Simulation summary

* K2MnV2O7 (P-421m): r²SCAN+U and HSE06 static relative permittivity 6.7
* garnet-type Al2Co3Si3O12: r²SCAN+U and HSE06 static relative permittivity 17.3
* Ca(H2PO2)2 (C2/c): r²SCAN and r²SCAN+rVV10 static relative permittivity 5.0
* ordered Ba0.5Ca0.5F2 (#123): r2SCAN meta-GGA static relative permittivity 8.7
* Ti4Ni15O24 (#164): r²SCAN+U and HSE06 static relative permittivity 10.2
* Nb2Rh2GaSb (I-42d): r2SCAN meta-GGA static relative permittivity 31.0
* RbC2O2 (#12): r2SCAN meta-GGA static relative permittivity 5.5
* FeAlO5P (#14): r²SCAN+U and HSE06 static relative permittivity 5.7
* Sr2PdF6 (Cmce): r2SCAN meta-GGA static relative permittivity 6.2
* SrAlTaO5 (C2/c): r2SCAN meta-GGA static relative permittivity 19.6
* RbHSeO4 (#1): r2SCAN meta-GGA static relative permittivity 5.9
* VAlO4 (#2): r2SCAN meta-GGA static relative permittivity 8.7
* ZrZnCu2S4 (#121): r2SCAN meta-GGA static relative permittivity 11.2
* Fe9O10 (#2): r²SCAN+U and HSE06 static relative permittivity 17.4
* (VO)2F4·3H2O (#15): r²SCAN+U+rVV10 and HSE06 static relative permittivity 5.7
* hambergite (Be2BO4H): r2SCAN meta-GGA static relative permittivity 4.7